Computed values

Pt2Se3Te (P3m1); DFT-LDA; DOS within ~0.2 eV of EF 0.317 states/eV per atom
La2Ni2GaAs (P-6m2); HSEsol; DOS within ~0.2 eV of EF 0.525 states/eV per atom
ScInN2 (P3m1); LAK; electron effective mass m* 0.23 m0
Nb3N2 (R-3c); HSE06 hybrid DFT; calculated bandgap energy 0.0 eV
LiCa2PSe (P4/mmm); DFT (PBEsol); electron effective mass m* 0.19 m0
PbCdSn2Se4 (P2/m); r2SCAN+SOC; average volume per atom 27 Å^3/atom
ZnGa2SiAs4 (I-42m), -2% biaxial strain in the (100) plane; HISS; lowest zone-center optical phonon frequency (negative if imaginary) 85.82 cm-1
AuCu2Zn (Pmmm); PET-MAD-S 1.6 (machine-learned potential); average volume per atom 14 Å^3/atom